Computed values

formula; space group; system; theory; remark; CBM effective mass [m_0]
C8H12O4; P-1; at 4 GPa; TASK; doubtful; 3.26